Calculated properties

r²SCAN gives KMo₂F₇ (C2) a density of 3.92 g/cm³, an energy above competing phases of 69 meV/atom and a cohesive energy of 4.48 eV/atom.
r²SCAN predicts that Li₄EuYbO₄ (P-3m1) has a volume of 11.0 Å³/atom.
r²SCAN gives Li₂CoVO₄ (R-3m) a magnetic moment of 0.00 μB/atom.
DFT-LDA predicts that CoRuP (F-43m) has a volume of 12.2 Å³/atom.